Computed values

DFT-r2SCAN gives an O atom (bonded to 2 Ga and 1 Zn; 2.83 Å from the defect) at an O vacancy holding one H (charge +1; as H on metal; the missing O was bonded to 1 In and 3 Zn; nearest metals Zn at 1.9 Å, Zn at 1.9 Å, Zn at 2.3 Å, In at 2.4 Å and Ga at 3.6 Å) in non-crystalline InGaZnO$_{4}$ formed by cooling at 270 kelvin per picosecond (remark: such values missed their lab check; a learned potential made the glass; the sign means little, as η is near 1) a ¹⁷O quadrupolar coupling constant C_Q of 2.71 MHz and an EFG asymmetry parameter η of 0.90.